{"formula": "CuAu-type In0.5Ga0.5As", "case": "point defect Cu(Ga), In and Ga in alternate (001) planes (the real alloy is mostly random), charge -2, atom: As with 1 Cu at 2.39 Å, 1 Ga at 2.44 Å and 2 In at 2.59 Å, 2.4 Å from the defect", "xc": "r²SCAN", "Bader charge of As (ground state) [e]": -0.62, "change in the Bader charge of As (from the perfect crystal) [e]": 0.07}
{"formula": "zinc-blende GaAs", "sg": "No. 216", "case": "point defect As(i), charge +1", "xc": "r²SCAN", "Bader charge of As (one atom 0.0 Å from the defect's centre) [e]": -0.20, "Bader charge of Ga (one atom 2.3 Å from the defect's centre) [e]": 0.58, "Bader charge of As (mean over 2 atoms 2.4 Å from the defect's centre) [e]": -0.50, "Bader charge of Ga (mean over 2 atoms 3.0 Å from the defect's centre) [e]": 0.68, "Bader charge of Ga (one atom 3.2 Å from the defect's centre) [e]": 0.69, "Bader charge of As (one atom 3.3 Å from the defect's centre) [e]": -0.65}